HSE06-D3(BJ)//r2SCAN+rVV10 run on OH-terminated amorphous HfO2 (6.7 OH nm⁻²), reaction O-H* + MoCl5 → O-MoCl4* + HCl at a full inhibitor layer of acetylacetone (enol) (bound by Hacac + OH* → C5H7O2* + H2O; 3.3 per nm²), 1.19 nm² cell (remark: not checked against measurements; a product has no bond to the surface, and might desorb; a surface atom is drawn up, over an unknown barrier; one patch of a glass that a learned potential made) finished: reaction energy with the products still adsorbed, referenced to the separated reactants = -1.46 eV, energy of the separated products relative to the separated reactants = -1.26 eV